Calculated properties

| compound | space group | method | remark | enthalpy of formation [eV/atom] |
|---|---|---|---|---|
| CaLaPTe | R3m | LDA | doubtful: it includes the strain energy of another functional's geometry | -1.58 |